First-principles data

We ran r2SCAN meta-GGA on orthorhombic CuSnIrS$_{4}$ (Imma) and found that its mean phonon frequency (Cu) is 109 cm-1, its mean phonon frequency (Sn) is 148 cm-1, its mean phonon frequency (Ir) is 154 cm-1 and its mean phonon frequency (S) is 298 cm-1.
When negative charge carriers (e⁻) in orthorhombic TiPtSi (Pnma) is calculated with HSE06+SOC, the Seebeck coefficient at 600 K (doping 1e+18 per cm³) is 11 μV/K, the Seebeck coefficient at 600 K (doping 1e+19 per cm³) is 10 μV/K, the Seebeck coefficient at 600 K (doping 1e+20 per cm³) is -5 μV/K and the Seebeck coefficient at 600 K (doping 1e+21 per cm³) is -41 μV/K.